First-principles data

We ran HSE06 on Hg₃Tl₄O₂ (C2/m) and found that its computed bandgap energy is 0.00 eV.